DFT results

| Compound | Case | Functional | Remark | Atoms-in-molecules (AIM) charge of the reacting Ru atom at the transition state [e] | Atoms-in-molecules (AIM) charge of the reacting C atom at the transition state [e] | Atoms-in-molecules (AIM) charge of the reacting H atom at the transition state [e] |
|---|---|---|---|---|---|---|
| clean Ru(0001) surface | reaction Ru(EtCp)2 → C14H17Ru* + H* (by C-H scission; Ru(EtCp)2 = bis(ethylcyclopentadienyl)ruthenium) at a full inhibitor layer of (dimethylamino)dimethyl(octyl)silane (bound by SiMe2(nOct)(NMe2) → SiC12H28N* + ½ H2; 1.9 per nm²), less one molecule per cell,, 1.57 nm² cell | r²SCAN+rVV10 | the reference layer relaxed to a lower form | 0.07 | -0.25 | -0.03 |